Simulation summary

Calculations on orthorhombic MgSn2O5 in Cmcm, #63 with hybrid DFT (HSE06) yield a minimum vertical separation between the two lowest conduction bands near the CBM (HSE06, up to 5 eV) of 2.04 eV.

With r2SCAN+rVV10, we obtain for hexagonal ThIr3Si2 in P6/mmm, #191 a magnetic moment per atom of 0.00 μ_B/atom.

With DFT (r2SCAN), we obtain for a single oxygen impurity atom in trigonal Hf2TiC3 in P-3m1, #164 an enthalpy of solution of O substituting for C of -5.50 eV, an E_sol(O_C) at the solubility limit of -0.21 eV and an O_C defect relaxation volume ΔV_rel of -0.3 Å3.

Calculations on a (010)-oriented surface of orthorhombic Ba3Sb4 in Fdd2, #43 with r2SCAN+rVV10 yield an ionization energy of 3.48 eV.

With a search for surface states (r2SCAN+rVV10), we obtain for tetragonal AgZn2AlS4 in I-42m, #121 (face: (1 1 0)) a computed surface band gap of 2.36 eV.

With DFT (r2SCAN), we obtain for a (10-14)-oriented surface of rhombohedral ThUC2 in R-3m, #166 an E_surf of 1.13 J/m^2.

With hybrid DFT (HSE06), we obtain for orthorhombic La2Ti2O7 in Cmc2_1, #36 a computed minimum direct band gap of 4.71 eV, a calculated density of 5.80 g/cm³ and an energy relative to competing phases of 8 meV/atom. Experimentally, La2Ti2O7 (P21) has an optical gap of 4.0 eV. Experimentally, La2Ti2O7 (monoclinic layered perovskite, P21) has a density of 5.78 g/cm³ (theoretical density from unit cell).

With hybrid DFT (HSE06), we obtain for Bi2In3S7 in Cmc21 a computed band gap of 0.00 eV.